Computed values

Calculations on Fe on Ga's site next to Sn on Ga's site in wurtzite GaN (P63mc) (in its lowest form at each charge) with HSE06 (remark: not checked against measurements) yield a change in defect formation energy at -1.5% volumetric strain under hydrostatic deformation, charge state +1, Fermi level at the VBM of 143 meV, a change in defect formation energy at +1.5% volumetric strain under hydrostatic deformation, charge state +1, Fermi level at the VBM of -137 meV, a ΔE_form (-2% biaxial strain, (001) plane, q = +1, E_F at VBM) of 373 meV, a ΔE_form (+2% biaxial strain, (001) plane, q = +1, E_F at VBM) of -224 meV, a strain-induced shift in formation energy for the lowest-energy defect orientation, uniaxial stress along [100], -1% strain, q = +1, E_F = E_VBM of 98 meV and a strain-induced shift in formation energy for the lowest-energy defect orientation, uniaxial stress along [100], +1% strain, q = +1, E_F = E_VBM of -27 meV.